Simulation summary

r2SCAN meta-GGA run on Sc3RhGa12 (#123) finished: density of states at the Fermi level = 0.38 per eV per atom
r2SCAN meta-GGA run on ThZr2Sn (#63) finished: density of states at the Fermi level = 0.72 per eV per atom
r2SCAN meta-GGA run on Y3Au4Sn4 (#71) finished: density of states at the Fermi level = 0.19 per eV per atom
r2SCAN+rVV10 run on TaNiTe2 (P21/c) finished: density of states at the Fermi level = 0.40 per eV per atom